With GGA-PBEsol, we obtain for the band of the O-H stretch of hydrogen-bonded OH bonded to Ga and In (one mode per cell) at the reacting site before the step O-H* + O-AlCl2* → (O)2AlCl* + HCl (earlier: AlCl3 monomer binds at O-H and loses Cl as HCl) on amorphous InGaZnO4 with 6.9 OH/nm² (lateral cell size 1.2 nm²) (remark: one small patch, and a learned potential made the glass; other bonds also changed, which the equation doesn't show) a mean length of the stretching bonds of 1.003 Å. Calculations on a shorted capacitor of tetragonal (P4mm) PbZr0.5Ti0.5O3 (001) between Rh(001) electrodes (16 cation planes thick, ending in (Zr,Ti)O2 below and PbO above, ordered alloy, fcc Rh strained to fit the film, single domain, polarized toward the top interface, planes counted from the interface that the polarization points away from) with r2SCAN+rVV10 (remark: not checked against measurements; the electrode is strained by up to 6.0%) yield a density of states at the Fermi level in cation plane 7 of 3.4e-06 per eV per cation, a density of states at the Fermi level in cation plane 8 of 3.8e-07 per eV per cation, a density of states at the Fermi level in cation plane 9 of 1.4e-06 per eV per cation, a density of states at the Fermi level in cation plane 10 of 1.7e-06 per eV per cation, a density of states at the Fermi level in cation plane 11 of 2.3e-05 per eV per cation and a density of states at the Fermi level in cation plane 12 of 5.6e-05 per eV per cation. Calculations on Si3Ge:Pb (P-4m2, [Pb] = 3.8×10²⁰ cm⁻³, 1.04% of Si sites) (ordered alloy, periodic neutral dopants, 2Si+2Ge neighbor site, undoped r2SCAN lattice parameters, site sym. mm2, w/o SOC) with HSE06 on r2SCAN geometries (remark: not checked against measurements; another form is close in energy, and other methods may prefer it) yield a shift of the valence band edge on doping (aligned at the host's cores) of 0.040 eV, a spectral weight kept by the valence band edge of 96 %, a share of the valence band edge on Pb of 3.0 %, a shift of the conduction band edge on doping (aligned at the host's cores) of 0.002 eV, a spectral weight kept by the conduction band edge of 99 % and a share of the conduction band edge on Pb of 0.5 %. Calculations on an O atom (bonded to 2 Ga and 2 Zn; 3.15 Å from the defect) at an O vacancy with one H 2.9 Å away (charge -1; as H on metal; the missing O was bonded to 1 Ga and 2 Zn; the metals nearest to the vacant site are Ga at 1.5 Å, Zn at 1.7 Å, Zn at 1.8 Å, Zn at 2.7 Å and Ga at 3.3 Å) in amorphous InGaZnO_x (In/Ga/Zn molar ratio 1/3/6) with HSE06 on r2SCAN geometries (remark: such values missed their lab check; a learned potential made the glass; metals trap two of the electrons, and in HSE06 such forms are almost never as stable as charge +1) yield a quadrupole coupling C_Q of ¹⁷O of 2.99 MHz. With r2SCAN+rVV10//rev-vdW-DF2, we obtain for SiHCl3 adsorbed on Ni-terminated δ-Ni2Si(100) (axes b < a < c) precovered with 22.9 Ni per nm² (simulation cell of 1.05 nm² in the surface plane) (remark: the same calculation in rev-vdW-DF2 missed its lab check on clean surfaces; may include the slab's own magnetism; an adsorbed state may be short-lived; it may split as it lands; it binds differently on the clean surface) a change in adsorption energy from the clean surface (positive if weaker) of 0.68 eV. With r²SCAN, we obtain for Cr segregant at the O-terminated Ir(111)/SiO2(0001) coincidence interface (SiO2 as α-quartz) (most stable interstitial site, one solute atom per 0.83 nm², matched at 13:4 surface cells, rotated by 13.9°, SiO2 strained by -0.4% and -0.4%) (remark: not checked against measurements; an idealized interface, with no sites tried inside the SiO2; the partner has distorted) a segregation energy from a substitutional site in bulk Ir (negative if bound) of -1.91 eV. Calculations on the gas-phase dissociative electron attachment e⁻ + NbO(OH)(OiPr)2 → Nb(OH)(OiPr)2⁻ + O with B2GP-PLYP-D3(BJ)//ωB97X-D3(BJ) (remark: not checked against measurements; spin-contaminated) yield a thermochemical threshold energy at 0 K of 7.86 eV. Calculations on gaseous Si(nBu)Cl2 (name: butyldichlorosilicon) with binary-encounter-Bethe (BEB) theory on Hartree-Fock orbitals with an ωB97M-V threshold (remark: this method missed its lab check) yield a peak total electron-impact ionization cross section of 19.4 Å². With rev-vdW-DF2, we obtain for the reaction Ta(N(CH3)2)4(NH)* + H* → Ta(N(CH3)2)3(NH)* + HN(CH3)2* on N-terminated ε-TaN(10-11) a Ta-N distance in the transition state (breaking bond) of 2.39 Å, a N-H distance in the transition state (forming bond) of 1.31 Å, a magnitude of the transition state's imaginary frequency (rigid slab) of 1171 cm-1, a net Bader charge on the adsorbate in the transition state of -0.58 e and a zero-point correction to the forward barrier of -0.02 eV. Calculations on a surface O atom (bonded to 2 La, and to Ta of the adsorbate; level with the adsorbate-free surface's top heavy atom) beside the adsorbed product of the step O-H* + O-Ta(NMe2)4* → (O)2Ta(NMe2)3* + HNMe2 (earlier: Ta(NMe2)5 binds at O-H and loses NMe2 as HNMe2) on La2O3(0001) (hexagonal, hydroxylated, 10.0 OH/nm²) (surface coverage 0.83 nm⁻²) with r2SCAN+rVV10 (remark: one of several forms of this termination; the surface is metastable, as it has a lower form; the product may have lower forms) yield a shortest bond length O-La of 2.44 Å, a longest bond length O-La of 2.56 Å and a bond length O-Ta (to the adsorbate) of 1.90 Å. Calculations on perovskite-phase BaTiO3 with 1 yttrium substituted for titanium and 1 hydrogen interstitial for every 8 formula units (most stable configuration found, fully relaxed cell, P1 symmetry) with GGA-PBEsol (remark: not checked against measurements) yield a lowest zone-center optical phonon (41-atom cell, no LO-TO splitting) of 80 cm-1 and a highest zone-center optical phonon (41-atom cell, no LO-TO splitting) of 3022 cm-1. Calculations on a substitutional vanadium impurity at the silicon site in β-SiC (3C polytype, charge 0, spin 1/2, about D2d symmetry, nucleus: C with 4 Si at 1.88 to 1.89 Å, 4.75 Å from the atom with the most spin, mean of 4 alike) with r2SCAN on HSE06 geometries yield a net spin on the atom (in its Voronoi cell) of -0.003 electrons. With RPBE, we obtain for an In monomer on Zr(0001) (remark: the same calculation in r2SCAN+rVV10 missed its lab check on barriers; the program warned about an electronic state; the slab's magnetism may be an artefact) a hopping diffusion barrier in the easiest direction of 0.087 eV. With HSE, we obtain for La on Zr's site next to a vacancy of O in ZrSiO4 (I41/amd) (in its lowest form at each charge) (remark: not checked against measurements) a change in formation energy at a hydrostatic volume change of -1.5% (charge +1, Fermi level at the valence band top) of 284 meV, a change in formation energy at a hydrostatic volume change of +1.5% (charge +1, Fermi level at the valence band top) of -297 meV, a change in formation energy at -2% biaxial strain in the (001) plane (charge +1, Fermi level at the valence band top) of 328 meV, a change in formation energy at +2% biaxial strain in the (001) plane (charge +1, Fermi level at the valence band top) of -362 meV, a change in formation energy at -1% strain under uniaxial stress along [100] in the most favourable orientation (charge +1, Fermi level at the valence band top) of 71 meV and a change in formation energy at +1% strain under uniaxial stress along [100] in the most favourable orientation (charge +1, Fermi level at the valence band top) of -113 meV. Calculations on the aqueous cleavage of the Si-O bond of Si(OH)2-O in the ring Si(OH)2O(SiH2O)2 (a cluster model of strained SiO2) by two HF (extra explicit H2O: 3, etchant: 1 mol/L, preassociated, mechanism: associative, path: alternative to lowest found) with ωB97M-V/C-PCM//B3LYP-D4 (remark: this method missed its lab check) yield a Gibbs energy barrier at 25 °C (largest rise from the reactants or any minimum reached first) of 67.9 kJ/mol. With ωB97M(2) with measured sublimation enthalpies, we obtain for the reaction Ir(CH2CHCH2)3(g) → Ir(s) + 2 CH2CCH2(g) + 3/2 C2H2(g) + 2 H2(g) (remark: the same calculation in ωB97M-V missed its lab check) a reaction enthalpy at 298 K of 5.88 eV. With ωB97M-V/C-PCM//B3LYP-D4, we obtain for the aqueous cleavage of the Si-O bond of Si(OH)3-OCH3 (a cluster model of deposited SiO2) by water (helped by H3PO4) (3 added explicit waters, c(etchant) = 1 mol/L, along the associative path) (remark: this method missed its lab check) a Gibbs energy barrier at 25 °C (largest rise from the reactants or any minimum reached first) of 73.9 kJ/mol and a log10 of the Eyring rate per bond in s⁻¹ (25 °C, 1 mol/L of etchant) of -0.1. With ωB97M-V//ωB97X-D3(BJ), we obtain for the ligand-exchange reaction SiH2(CH2CH3)(N(CH3)2) + Zn(C2H5)2 → SiH(CH2CH3)2(N(CH3)2) + ZnH(C2H5) in the gas phase (remark: not checked against measurements) an activation enthalpy at 298 K (from separated reactants, singlet path) of 78.5 kJ/mol. Calculations on a surface F atom (bonded to 2 Hf; 0.3 Å below the adsorbate-free surface's top heavy atom; one of 2 alike) beside intact adsorbed TaCl5 on F-terminated m-HfO2(-111) (18.3 F nm⁻²) (surface coverage 0.76 nm⁻²) with r2SCAN ΔSCF on r2SCAN+rVV10 geometries (remark: its lab check passed, but had no case like this; the surface is metastable, as it has a lower form; partly dissociated, with a bond stretched by over 18%; a bond of the surface opens) yield a core-level F 1s binding energy (from the vacuum level of the adsorbate-free surface, calibrated to one measured line) of 692.14 eV. With r²SCAN, we obtain for Ru in place of Mo at the MoSi2(110) (tetragonal) / TiN(111) (Ti-terminated) coincidence interface (most favorable segregation site, 1 solute per 0.71 nm², supercell with 4:9 surface cells, rotation angle 0.1°, in-plane strains in TiN of 0.9% and 0.6%) (remark: an idealized interface, with no sites tried inside the TiN) a shortest Ru-Si distance from the solute of 2.42 Å, a shortest Ru-Ti distance from the solute of 2.56 Å, a shortest Ru-Mo distance from the solute of 3.04 Å, a Bader charge of the Ru solute of -1.07 e, a Hirshfeld magnetic moment of the Ru solute of 0.00 μB and a Voronoi volume of the Ru solute of 13.4 Å³. With HSE06 on r2SCAN+rVV10 geometries, we obtain for aluminum-doped, cation-deficient Zn0.67Mg0.33O, hexagonal BN-like polymorph with planarity enforced, 12.5% dopant and 6.25% compensating vacancies on cation sites (fully relaxed, single Zn23Mg16Al6O48 SQS) (remark: not checked against measurements) a highest filled level relative to the wurtzite phase's (aligned at the anions) of -0.04 eV and a lowest empty level relative to the wurtzite phase's (aligned at the anions) of 0.14 eV. Calculations on the reaction Ni(tmeda)Cl2(g) + chd(g) → Ni(s) + tmeda(g) + C6H6(g) + 2 HCl(g) (chd: 1,3-cyclohexadiene, tmeda: tetramethylethylenediamine) with ωB97M(2) with measured sublimation enthalpies (remark: the same calculation in ωB97M-V missed its lab check) yield a reaction enthalpy at 298 K of 1.20 eV. Calculations on the reaction Ru(C2H5)Cp(CO)2* → Ru(C2H5)(CO)2* + (Cp)* on Ru(10-15) precovered with 11.8 H per nm² (1.69 nm² cell) with harmonic transition-state theory on rev-vdW-DF2 (remark: this method missed its lab check on clean surfaces' barriers; the barrier may be too high, as the path starts above the reactants' lowest state; DFT didn't follow the whole path; may be too fast, as any rise to the separated fragments isn't counted) yield a log10 of the forward rate constant in s⁻¹ (200 °C) of 1.9, a log10 of the forward rate constant in s⁻¹ (300 °C) of 3.8, a log10 of the forward rate constant in s⁻¹ (400 °C) of 5.1 and a log10 of the reaction probability per collision from the gas (300 °C, if the layer doesn't block it) of 0.0. With r²SCAN, we obtain for Au on Ge's site at the perfect screw dislocation in Ge (Fd-3m) (Burgers vector 1/2⟨110⟩, line along ⟨110⟩, core structure: glide set, reconstructed with a double period, one defect per 16.1 Å of line) (remark: this method missed its lab check in Si) a binding energy to the dislocation (positive if they attract, charge 0) of 1.36 eV.